crystal	space group	method	3d-projected local density of states at the Fermi level per eV per titanium atom	4d-projected local density of states at the Fermi level per eV per molybdenum atom
monoclinic MoTi2	C2/m	r2SCAN meta-GGA	1.23	0.71